Calculated properties

Compound, Theory, Remark, ΔE_ads from the free atom (negative = exothermic) [eV]
W monomer on Ta(110) with a quarter of the first-layer atoms replaced by Ir, GGA-PBEsol, the same calculation in r2SCAN+rVV10 missed its lab check on metal adatoms; the added element's arrangement is assumed, -7.366